DFT results

| compound | symmetry | system | method | calculated band gap [eV] |
|---|---|---|---|---|
| Ba3Mg4Zn2Sb6 | P31m | -1.6% uniaxial strain along [11-20] | DFT-HSE06 | 1.03 |